Computed values

[r2SCAN+rVV10] β-Si3N4 (0001) facet functionalized with NH2 at 6.0/nm² and NH at 6.0/nm², C atom (in C5H5Mg; bonded to H, 2 C and Mg; one of 2 alike) of the adsorbed product of the step N-H* + MgCp2 → N-Mg(C5H5)* + CpH, areal coverage of 0.67 per square nanometer (remark: the product may have lower forms): bond length C-H = 1.08 Å, shortest bond length C-C = 1.41 Å, longest bond length C-C = 1.44 Å, bond length C-Mg = 2.33 Å, height above the adsorbate-free surface's top heavy atom = 2.1 Å
[r2SCAN+rVV10] clean α-Al2O3(0001) surface, C atom (bonded to 3 H and C; one of 2 alike) of intact adsorbed iPrOH, areal coverage of 0.73 per square nanometer: bond length C-H = 1.09 Å, bond length C-C = 1.51 Å, height above the adsorbate-free surface's top heavy atom = 2.9 Å
[r2SCAN+rVV10] (101)-oriented α-cristobalite SiO2 with a single-silanol surface concentration of 4.9 × 10¹⁴ cm⁻², C atom (in C11H13Hf; bonded to H, 2 C and Hf; one of 10 alike) of the adsorbed product of the step O-H* + HfCp2Me2 → O-Hf(C5H5)2Me* + CH4, areal coverage of 0.61 per square nanometer (remark: the product may have lower forms): bond length C-H = 1.08 Å, bond length C-C = 1.41 Å, bond length C-Hf = 2.52 Å, height above the adsorbate-free surface's top heavy atom = 1.7 Å
[r2SCAN+rVV10] amorphous InGaZnO4 with 6.9 OH per nm², C atom (bonded to 3 H and C) of intact adsorbed acetic acid, coverage 0.86 per nm² (remark: one small patch, and a learned potential made the glass; the surface is metastable, as it has a lower form): bond length C-H = 1.09 Å, bond length C-C = 1.49 Å, height above the adsorbate-free surface's top heavy atom = 0.4 Å
[r2SCAN+rVV10] amorphous HfO2 with 6.7 OH groups/nm², C atom (bonded to 3 H and Si; one of 3 alike) of intact adsorbed SiMe3(NMe2), areal coverage of 0.84 per square nanometer (remark: one small patch, and a learned potential made the glass): bond length C-H = 1.09 Å, bond length C-Si = 1.87 Å, height above the adsorbate-free surface's top heavy atom = 1.2 Å
[r2SCAN+rVV10] bare (110)-oriented molybdenum surface, C atom (in C2H6N; bonded to 3 H and N; one of 2 alike) of the adsorbed product of the step SiMe3(NMe2) → SiMe3* + NMe2*, areal coverage of 0.89 per square nanometer (remark: the product may have lower forms): bond length C-H = 1.10 Å, bond length C-N = 1.47 Å, height above the adsorbate-free surface's top heavy atom = 2.7 Å
[r2SCAN+rVV10] gaseous tetrakis(tert-butoxo)zirconium (Zr(OtBu)4), C atom (bonded to 3 H and C; one of 12 alike), isolated molecule: bond length C-H = 1.09 Å, bond length C-C = 1.53 Å
[r2SCAN+rVV10] clean NiAl(110), C atom (bonded to H and 2 C; one of 5 alike) of intact adsorbed aniline, areal coverage of 1.08 per square nanometer: bond length C-H = 1.08 Å, bond length C-C = 1.39 Å, height above the adsorbate-free surface's top heavy atom = 3.6 Å
[r2SCAN+rVV10] clean CoSi2(111) with the surface stacking sequence Si/Co/Si, C atom (bonded to H and 2 C, and to Si of the surface) of intact adsorbed acetylacetone (enol), areal coverage of 0.91 per square nanometer: bond length C-H = 1.09 Å, shortest bond length C-C = 1.41 Å, longest bond length C-C = 1.51 Å, bond length C-Si (to the surface) = 2.11 Å, height above the adsorbate-free surface's top heavy atom = 1.9 Å
[r2SCAN+rVV10] clean GaAs(110), C atom (in C2H5; bonded to 2 H and C, and to Ga of the surface) of reacted ZnEt2 (split into C2H5Zn (on As) and C2H5 (on Ga)), areal coverage of 0.74 per square nanometer (remark: other products may be lower): bond length C-H = 1.09 Å, bond length C-C = 1.52 Å, bond length C-Ga (to the surface) = 1.98 Å, height above the adsorbate-free surface's top heavy atom = 1.6 Å
[r2SCAN+rVV10] gaseous (diethylamino)trimethylsilane (SiMe3(NEt2)), C atom (bonded to 3 H and C; one of 2 alike), free gas-phase molecule: bond length C-H = 1.09 Å, bond length C-C = 1.53 Å
[r2SCAN+rVV10] bare (0001)-oriented ruthenium surface, C atom (in C12H10Mo; bonded to H and 2 C, and to 2 Ru of the surface) of reacted Mo(C6H6)2 (split into C12H10Mo (on Ru) and 2 × H (on Ru)), areal coverage of 0.99 per square nanometer (remark: other products may be lower): bond length C-H = 1.19 Å, shortest bond length C-C = 1.44 Å, longest bond length C-C = 1.47 Å, shortest bond length C-Ru (to the surface) = 2.15 Å, longest bond length C-Ru (to the surface) = 2.25 Å, height above the adsorbate-free surface's top heavy atom = 1.8 Å